{"compound": "CH3F adsorbed on amorphous HfO2 with 6.7 OH per nm²", "system": "coverage 0.84 per nm², intact", "method": "r2SCAN+rVV10", "remark": "one small patch, and a learned potential made the glass", "deformation energy of the surface [eV]": 0.09, "deformation energy of the adsorbate [eV]": 0.01, "interaction energy of the deformed adsorbate and surface [eV]": -0.74, "nonlocal dispersion term of the adsorption energy [eV]": -0.23, "zero-point energy change on adsorption [eV]": 0.04, "highest harmonic wavenumber of the adsorbate [cm-1]": 3152}
{"compound": "Si(100)-(2×1) with one Cl on each dimer atom and adsorbed SiH4", "system": "molecular adsorption, coverage 0.85 nm⁻²", "method": "r2SCAN+rVV10", "deformation energy of the surface [eV]": 0.00, "deformation energy of the adsorbate [eV]": 0.00, "interaction energy of the deformed adsorbate and surface [eV]": -0.13, "nonlocal dispersion term of the adsorption energy [eV]": -0.09, "zero-point energy change on adsorption [eV]": 0.02, "highest harmonic wavenumber of the adsorbate [cm-1]": 2246}
{"compound": "Sn(iPr)(NMe2)3 adsorbed on α-cristobalite SiO2(101) with 4.9 single silanols per nm²", "system": "molecular adsorption, coverage 0.61 nm⁻²", "method": "r2SCAN+rVV10", "remark": "at best metastable, as a reacted form is lower in r2SCAN+rVV10", "deformation energy of the surface [eV]": 0.51, "deformation energy of the adsorbate [eV]": 0.09, "interaction energy of the deformed adsorbate and surface [eV]": -1.73, "nonlocal dispersion term of the adsorption energy [eV]": -0.44}
{"compound": "amorphous Al2O3 bearing 7.2 OH per nm², with adsorbed SiHCl3", "system": "molecular adsorption, coverage 0.90 nm⁻²", "method": "r2SCAN+rVV10", "remark": "one small patch, and a learned potential made the glass; the surface is metastable, as it has a lower form; at best metastable, as a reacted form is lower in r2SCAN+rVV10; a bond of the surface opens", "deformation energy of the surface [eV]": 0.51, "deformation energy of the adsorbate [eV]": 1.51, "interaction energy of the deformed adsorbate and surface [eV]": -3.05, "nonlocal dispersion term of the adsorption energy [eV]": -0.39, "zero-point energy change on adsorption [eV]": 0.03, "highest harmonic wavenumber of the adsorbate [cm-1]": 2240}